- strontium tin selenide (SrSn₃Se₄) in Pm3̄m, No. 221: PET-OMAD-S (machine-learned potential) average volume per atom 27.3 A^3/atom